## Mg4O8SnTi (space group #10)
PBEsol results
formation energy per atom: -2.64 eV per atom

## C6CdCs2FeN6 (space group #225)
MACE-MPA-0 (machine-learned potential) results
formation energy per atom: -0.22 eV per atom